{"formula": "Sr2HgAsSb(010)", "sg": "No. 36", "case": "16.7 Å thin film", "xc": "HSEsol", "EA [eV]": 2.2}
{"formula": "K2Na2ThO4", "sg": "No. 12", "case": "Ca-on-K substitution, substitution level 1/6", "xc": "SevenNet-l3i5+D3(BJ) (machine-learned potential)", "substitution energy [eV]": -1.6}